Q: What does DFT (PBEsol) give for Sc₂Hf₅ZrN₂ (space group Amm2)?
A: The energy of mixing from ScZr3N and ScHf3N in the Cmcm structure is -7.568 meV/atom.

Q: What does DFT (PBE) give for ScHfZr₂N (space group Cmc2₁)?
A: The energy of mixing from ScZr3N and ScHf3N in the Cmcm structure is -6.478 meV/atom.